trigonal SnScIO6 (P312) by DFT-HSE06 → calculated electronic band gap 2.66 eV
monoclinic GaIrMo4Nb2 (Pm) by DFT-HSE06 → density of states N(E) averaged over approximately EF ± 0.2 eV 0.770 states/eV per atom